DFT results

Crystal; Method; Result
vapor-phase conversion of TiI4 and SiCl3 into TiI3 and SiCl3I by an abstraction mechanism; ωB97X-D3(BJ); "q_Hirshfeld(Ti) in product 1 0.28 e; Si-I bond length in the second product (bond formed by the reaction) 2.39 angstrom; BO_Mayer(Si–I) of the new bond in product 2 1.24; q_Hirshfeld(Si) in product 2 0.29 e"
vapor-phase conversion of TiBr4 and SiCl3 into TiBr3 and SiBrCl3 by an abstraction mechanism; ωB97X-D3(BJ); "q_Hirshfeld(Ti) in product 1 0.40 e; Si-Br bond length in the second product (bond formed by the reaction) 2.18 angstrom; BO_Mayer(Si–Br) of the new bond in product 2 1.25; q_Hirshfeld(Si) in product 2 0.32 e"
vapor-phase conversion of TiBr4 and SiH3 into TiBr3 and SiH3Br by an abstraction mechanism; ωB97X-D3(BJ); "q_Hirshfeld(Ti) in product 1 0.40 e; Si-Br bond length in the second product (bond formed by the reaction) 2.21 angstrom; BO_Mayer(Si–Br) of the new bond in product 2 1.13; q_Hirshfeld(Si) in product 2 0.31 e"